DFT results

When Ca3NSb (Pm-3m, cubic) is calculated with PBE, the direction-averaged hole mass mh (harmonic mean) is 0.165 m₀.
When SrAg2Si2 (I4/mmm, tetragonal) is calculated with PET-OMAD-S (machine-learned potential), the bulk elastic modulus is 78 GPa.